otherwise clean Si(001)-2×1, loss peak (mostly the Si-H stretch of SiH bonded to three Si) in the infrared difference spectrum (after less before, reacting groups only, field normal to the surface, 20 cm-1 line width) of the step Cl* + H* → HCl(g) (at the two atoms of one dimer (Si-Cl and Si-H)), 2.4 nm² cell by r2SCAN+rVV10 (remark: not checked against measurements; this method's intensities are noisy on Si and Ge, and weak ones by twofold or more; the product may have lower forms) → loss of infrared intensity per cell, expressed as that of a single line of equal height 14 km/mol
ordinary-density a-SiO<sub>2</sub> from a bond-switching model, with one extra Cu atom, charge +2, mean over cells' lowest sites by r2SCAN (remark: the glass is a bond-switching model) → net Bader charge of Cu 1.27 e, net spin magnetization 1 Bohr magnetons
gas-phase dissociative electron attachment e⁻ + Zn(SiMe3)2 → Zn(SiMe3)⁻ + SiMe3 by PBE0-D3(BJ)//ωB97X-D3(BJ) (remark: not checked against measurements) → thermochemical threshold at 0 K 1.81 eV
F_O in amorphous In-Ga-Zn-O (In:Ga:Zn = 1:4:1), at an O site originally bonded to Ga at 1.88 Å, Ga at 1.89 Å, Ga at 2.00 Å, Fermi level at the conduction band minimum, against ½F2 and ½O2 by r2SCAN (remark: a learned potential made the glass; not checked against measurements; one site in one model; may include the glass's own relaxation; the ion has left its site, so it's more like an interstitial near a neutral vacancy; includes a lasting rearrangement of the glass) → energy of formation for charge state -1 0.74 eV
clean (0001)-oriented α-Al<sub>2</sub>O<sub>3</sub> surface, C atom (in CH3Al; bonded to 3 H and Al) of reacted AlMe3 (split into CH3Al (on O) and 2 × CH3 (on Al)), coverage 0.73 per nm² by PBEsol ΔSCF on r2SCAN+rVV10 geometries (remark: its lab check passed, but had no case like this; other products may be lower) → C 1s core ionization energy (relative to the vacuum level of the surface with no adsorbate, calibrated using one experimental peak) 288.28 eV
loss of one H atom from adsorbed SiHCl<sub>3</sub> to the surface, forming SiCl<sub>3</sub>* and H*, on Si-terminated Mo<sub>5</sub>Si<sub>3</sub>(110) by rev-vdW-DF2 (remark: not checked against measurements) → reaction energy for separately adsorbed reactants and products -1.29 eV
tetragonal Pt<sub>2</sub>Si [I4/mmm], native Si interstitial, in an open site, not as a dumbbell, lowest such form found by RPBE + dilute-defect thermodynamics with r2SCAN vibrations (remark: not checked against measurements) → log₁₀ of the thermal-equilibrium defect concentration per lattice site at 400 °C at exact stoichiometry -18.7, log10 of the equilibrium defect concentration per lattice site at 400 °C with 0.2 at.% excess Pt -24.6, log10 of the equilibrium defect concentration per lattice site at 400 °C with 0.2 at.% excess Si -8.0
the reaction CHCH(C)O* → CHCHO* + C* on Ir(211) by RPBE//rev-vdW-DF2 → E<sub>TS</sub> − E<sub>IS</sub>, with the adsorbed reactant as initial state 0.59 eV